Within DFT (r2SCAN), ScInGa₂ (P4/mmm, No. 123) is found to have a colour CIELAB (L*) of 88, a colour CIELAB (a*) of -2, a colour CIELAB (b*) of 4 and a colour CIELAB (C*) of 4.